r2SCAN run on Co3Si2Ge (P-3m1) finished: spin polarisation near the Fermi level = -38.64 %, shear modulus (Hill average) = 72.17 GPa, Young's modulus (Hill average) = 194.1 GPa, largest spin moment on one atom = 0.967 μB, Poisson's ratio (Hill average) = 0.345, longitudinal speed of sound in a polycrystal = 6.323 km/s
HISS run on monoclinic Ba2BiO6Sb, (010) face, 12.0 Å thick finished: calculated smallest direct gap = 3.183 eV
r2SCAN+rVV10 run on Sc4IrCoNi2 (R-3m), (11-20) surface, 4.4 Å film finished: work function = 3.5 eV
HSE06 run on ScPdIn5 (P4/mmm), Hf substituting for Sc, 1 in 4 finished: density of states within about 0.4 eV of the Fermi level = 0.336 states/eV per atom
HSE12 run on AlLa6Sb2 (P-62m, no. 189), (10-10) face, 22.0 Å thick (remark: doubtful: it includes the strain energy of another functional's geometry) finished: surface energy = 0.7 J/m2
r2SCAN run on Hf5Ru6Ta (Immm, no. 71), (001) face, 20.3 Å thick finished: work function = 4.3 eV
r2SCAN run on SeTe2Zn3 (Pmm2, no. 25), antimony substituting for tellurium (SbTe) (site 2 of 3), site fraction 1/8 finished: lattice constant a = 4.162 Å, lattice constant b = 12.69 Å, lattice constant c = 6.007 Å, mean distance from the doped site to its 4 nearest neighbours = 2.599 Å, change in volume per atom = -0.366 %
PBEsol run on MnFe2Ni (P4mm), (110) surface, 3.4 Å film finished: work function = 4.6 eV
LDA run on IrMg3Pt2Y3 (P-62m, no. 189), (10-10) face, 6.3 Å thick (remark: doubtful: it includes the strain energy of another functional's geometry) finished: surface energy = 1.5 J/m2
LDA run on Al2CrCu (P4/mmm, no. 123), nickel substituting for chromium (NiCr), site fraction 1/8 (remark: doubtful: it includes the strain energy of another functional's geometry) finished: substitution energy = -0.9 eV
LDA run on Ni6RhW (I4/mmm, no. 139), (100) face, 3.6 Å thick (remark: doubtful: it includes the strain energy of another functional's geometry) finished: surface energy = 3.1 J/m2
SevenNet-l3i5 (machine-learned potential) run on AlCTa2 MAX phase (P6_3/mmc, no. 194), arsenic substituting for aluminum (AsAl), site fraction 1/8 finished: substitution energy = 0.1 eV
MACE-MPA-0 (machine-learned potential) run on Ag2Co3NiSb8 (Cm, no. 8) finished: volume = 21 Å³/atom
PET-OMAD-S (machine-learned potential) run on Al5Rh4Ti (P4/mmm, no. 123) finished: bulk modulus = 164 GPa
r2SCAN run on YAP (AlO3Y), molybdenum substituting for aluminum (MoAl), site fraction 1/8 (remark: doubtful: differences from other cells or methods may come from unequal k-meshes, smearings or other settings) finished: largest spin moment on one atom = 1.781 μB
HLE17 run on FHMgO (Pnma, no. 62), nitrogen substituting for oxygen (NO), site fraction 1/8 finished: net spin moment of the cell = 1 μB, largest spin moment on one atom = 0.662 μB